| formula | symmetry | system | theory | remark | result |
|---|---|---|---|---|---|
| Ag2O3 | Fdd2 | neutral Ag vacancy, 30-atom cell | GGA-PBE | - | net spin moment of the cell 3 μB; largest spin moment on one atom 0.892 μB |
| Fe2TeSO8F2 | C2 | Mg replacing Fe, 1 out of 4 | GGA-PBEsol | - | net spin moment of the cell 4 μB; largest spin moment on one atom 3.695 μB |
| wurtzite CdS | - | neutral native Cd interstitial, periodic cell with 36 atoms | HSE | doubtful | net spin moment of the cell 0.000 μB |
| chalcopyrite LiInTe2 | I-42d | neutral vacancy on the Li sublattice, periodic cell with 32 atoms | r²SCAN | - | net spin moment of the cell 0.921 μB; largest spin moment on one atom 0.099 μB |
| Mg2SnSiN4 | I-4 | Ga replacing Si, 1 out of 4 | GGA-PBEsol | - | net spin moment of the cell 1 μB; largest spin moment on one atom 0.104 μB |
| Hg6Se5Te | P3m1 | neutral Hg vacancy (site 3 of 6), 36-atom cell | r2SCAN+D3(BJ)-ATM | doubtful | net spin moment of the cell 0.001 μB |
| CdZn7S8 | P3m1 | Ag replacing Cd, 1 out of 4 | r2SCAN+D3(BJ)-ATM | doubtful: the moment doesn't fit the electron count, so bands are partly filled on this k-mesh | net spin moment of the cell 0.778 μB; largest spin moment on one atom 0.132 μB |
| MnSe | C2/m | neutral N interstitial, under +2% of biaxial strain in the (11-20) plane, 36-atom cell | HSE | doubtful | net spin moment of the cell 0.500 μB; largest spin moment on one atom 4.416 μB |
| Sc4Y3N7 | C2/m | Mn replacing Sc (site 1 of 2), 1 out of 12 | GGA-PBEsol | doubtful: the moment doesn't fit the electron count, so bands are partly filled on this k-mesh | net spin moment of the cell 2.667 μB; largest spin moment on one atom 2.413 μB |
| Ga8Se5S3 | P3m1 | Fe replacing Ga (site 7 of 8), 1 out of 24 | PBE+D3(BJ) | doubtful: the moment doesn't fit the electron count, so bands are partly filled on this k-mesh | net spin moment of the cell 4.125 μB; largest spin moment on one atom 3.110 μB |
| RbLaTiO4 | I4mm | P replacing O (5-fold site), 1 out of 20 | vdW-DF | - | net spin moment of the cell 1 μB; largest spin moment on one atom 0.716 μB |
| stishovite (SiO2) | P42/mnm | P substituting for O, 1 in 16 | GGA-PBEsol | - | net spin moment of the cell 1 μB; largest spin moment on one atom 0.399 μB |
| Ga2AlP3 | C222 | Cd replacing Ga (site 1 of 3), 1 out of 8 | GGA-PBE | doubtful | net spin moment of the cell 0.174 μB; largest spin moment on one atom 0.017 μB |
| Co3O4 | I41/amd | Ni substituting for Co (6-fold site), 1 in 12 | GGA-PBEsol | doubtful: a reported test of magnetic order or of stability may not show what is said of it | net spin moment of the cell 10.99 μB |
| GaAlN2 | Pmc21 | Mg replacing Al, 1 out of 8 | GGA-PBE | doubtful: the moment doesn't fit the electron count, so bands are partly filled on this k-mesh | net spin moment of the cell 0.610 μB; largest spin moment on one atom 0.056 μB |
| GaB4P5 | Cm | neutral vacancy on the P sublattice (site 1 of 5), periodic cell with 30 atoms | PBE+D3(BJ) | doubtful | net spin moment of the cell 0.996 μB |
| wurtzite AlN | - | C replacing N, 1 out of 18 | GGA-PBEsol | doubtful | net spin moment of the cell 1 μB |
| NaMo3S3 | P63/m | Ag replacing Na, 1 out of 4 | GGA-PBE | doubtful | net spin moment of the cell 0.481 μB; largest spin moment on one atom 0.034 μB |
| alpha-CaF2 | - | neutral vacancy on the F sublattice, periodic cell with 24 atoms | GGA-PBE | - | net spin moment of the cell 1 μB; largest spin moment on one atom 0.043 μB |
| Al3InPAs3 | Amm2 | neutral As vacancy (next to 3 Al and 1 In), 32-atom cell | GGA-PBEsol | doubtful: the moment doesn't fit the electron count, so bands are partly filled on this k-mesh | net spin moment of the cell 0.889 μB; largest spin moment on one atom 0.064 μB |
| wurtzite GaN | - | Fe replacing Ga, 1 out of 24 | r2SCAN+rVV10 | - | net spin moment of the cell 5 μB; largest spin moment on one atom 3.605 μB |
| cinnabar CdTe | P3121 | Mn replacing Cd, with 16.7% manganese | PBE0 | - | net spin moment of the cell 5 μB; largest spin moment on one atom 4.505 μB |
| SiGe | Pmm2 | neutral Si vacancy (next to 3 Ge and 1 Si), 32-atom cell | AM05 | - | net spin moment of the cell 0.037 μB; largest spin moment on one atom 0.004 μB |
| Hf2ZrTiS8 | P2/m | neutral vacancy on the Hf sublattice (site 2 of 2), periodic cell with 24 atoms | vdW-DF2 | doubtful: the moment doesn't fit the electron count, so bands are partly filled on this k-mesh | net spin moment of the cell 2.516 μB; largest spin moment on one atom 0.389 μB |